Q: What does DFT-r2SCAN give for a neutral Al vacancy in Ga2AlAs3 (space group P3m1) (54-atom cell, from the pure elements) (remark: doubtful: it includes the strain energy of another functional's geometry)?
A: The formation energy E_f is 4.51 eV.

Q: What does DFT-PBE give for neutral antisite sulfur on the platinum sublattice (next to 3 S, 1 Se and 2 Te) in monoclinic Pt3TeS3Se2 (space group Cm, monoclinic) (27-atom host supercell, chemical potentials taken from the elemental phases) (remark: doubtful: it includes the strain energy of another functional's geometry)?
A: The formation energy E_f is 1.70 eV.

Task: estimate the SCAN result for a neutral hafnium-site vacancy in AlB2-type hafnium diboride (B-rich limit, 24-atom supercell) (remark: doubtful: it includes the strain energy of another functional's geometry).
Answer: formation energy E_f 2.39 eV

Task: estimate the DFT-PBE result for a neutral phosphorus-site vacancy (site 1 of 2) in a sheet of AgP2BiSe6 (30-atom host supercell, chemical potentials taken from the elemental phases) (remark: doubtful).
Answer: formation energy E_f 2.51 eV

Q: What does DFT-PBEsol give for a neutral carbon-site vacancy (site 3 of 4) in trigonal TiSi3C4 (space group P3m1, trigonal) (32-atom host supercell, chemical potentials taken from the elemental phases)?
A: The formation energy E_f is 3.28 eV.

Task: estimate the DFT-PBE result for a neutral oxygen interstitial in tetragonal iridium oxide (space group P42/mnm, tetragonal) (O-rich limit, 24-atom supercell) (remark: doubtful: it includes the strain energy of another functional's geometry).
Answer: formation energy E_f 3.69 eV

Task: estimate the DFT-PBEsol result for a neutral oxygen-site vacancy (site 4 of 4) in orthorhombic Ru2CaSrO6 (space group Amm2, orthorhombic) (30-atom host supercell, chemical potentials taken from the elemental phases).
Answer: formation energy E_f 3.64 eV

Task: estimate the DFT-PBEsol result for a neutral Cs vacancy in alpha-CsCl (space group Pm-3m) (32-atom cell, Cl-rich).
Answer: formation energy E_f 0.78 eV

Task: estimate the DFT-PBEsol result for a neutral oxygen-site vacancy in α-sodium molybdate (28-atom host supercell, chemical potentials taken from the elemental phases).
Answer: formation energy E_f 5.16 eV

Task: estimate the vdW-DF2 result for a neutral lanthanum interstitial in B1 lanthanum monoselenide (Se-rich limit, 32-atom supercell) (remark: doubtful: it includes the strain energy of another functional's geometry).
Answer: formation energy E_f 11.36 eV

Task: estimate the DFT-PBE result for a neutral cesium-site vacancy in rhombohedral cesium oxide (space group R-3m, rhombohedral) (O-rich limit, 36-atom supercell).
Answer: formation energy E_f 0.34 eV

Q: What does DFT-r2SCAN give for a neutral germanium-site vacancy in monoclinic PdPt3GeSi3 (space group Pm, monoclinic) (32-atom host supercell, chemical potentials taken from the elemental phases)?
A: The formation energy E_f is 0.50 eV.

Task: estimate the DFT-r2SCAN result for a neutral cadmium-site vacancy (site 1 of 6) in monoclinic Cd3SSe2 (space group Cm, monoclinic) (36-atom host supercell, chemical potentials taken from the elemental phases).
Answer: formation energy E_f 3.99 eV

Task: estimate the SevenNet-0 (machine-learned potential) result for a neutral oxygen-site vacancy (2-fold site) in rhombohedral AlInO3 (space group R32, rhombohedral) (40-atom host supercell, chemical potentials taken from the elemental phases).
Answer: formation energy E_f 4.74 eV

Q: What does SevenNet-l3i5 (machine-learned potential) give for a neutral antimony interstitial in trigonal K2Sb2ZrS6 (space group P-3, trigonal) (33-atom host supercell, chemical potentials taken from the elemental phases)?
A: The formation energy E_f is 1.23 eV.

Q: What does SevenNet-0 (machine-learned potential) give for a neutral O interstitial in GaAl3As4 (space group Pm) (32-atom cell, from the pure elements)?
A: The formation energy E_f is -1.20 eV.

Q: What does vdW-DF-cx give for a neutral lithium interstitial in 1T-titanium diselenide (Se-rich limit, 27-atom supercell)?
A: The formation energy E_f is -1.63 eV.

Q: What does DFT-r2SCAN give for a neutral tungsten-site vacancy (site 4 of 5) in monoclinic Mo2W5C7 (space group Cm, monoclinic) (42-atom host supercell, chemical potentials taken from the elemental phases)?
A: The formation energy E_f is 5.85 eV.

Task: estimate the PBE+D3(BJ) result for a neutral indium-site vacancy (next to 1 As and 3 P) in rhombohedral In2PAs (space group R3m, rhombohedral) (28-atom host supercell, chemical potentials taken from the elemental phases) (remark: doubtful: it includes the strain energy of another functional's geometry).
Answer: formation energy E_f 4.23 eV

Q: What does DFT (LDA) give for a neutral Cd vacancy in spinel CdCr2Se4 (space group Fd-3m) (28-atom cell, from the pure elements) (remark: doubtful: it includes the strain energy of another functional's geometry)?
A: The formation energy E_f is 1.99 eV.

Q: What does DFT-PBEsol give for a neutral carbon-site vacancy in rhombohedral TaZrC2 (space group R-3m, rhombohedral) (28-atom host supercell, chemical potentials taken from the elemental phases)?
A: The formation energy E_f is 0.75 eV.

Q: What does optB86b-vdW give for a neutral sulfur-site vacancy in hexagonal niobium disulfide (space group P63/mmc, hexagonal) (S-rich limit, 24-atom supercell) (remark: doubtful: it includes the strain energy of another functional's geometry)?
A: The formation energy E_f is 2.65 eV.

Q: What does MACE-MPA-0 (machine-learned potential) give for a neutral P vacancy in BaPtP (space group P213) (24-atom cell, from the pure elements)?
A: The formation energy E_f is 2.58 eV.

Q: What does DFT-PBE give for a neutral aluminum-site vacancy in trigonal AlBN2 (space group P3m1, trigonal) (-1% biaxial (0001) strain, 36-atom supercell, elemental reference states) (remark: doubtful: it includes the strain energy of another functional's geometry)?
A: The formation energy E_f is 7.02 eV.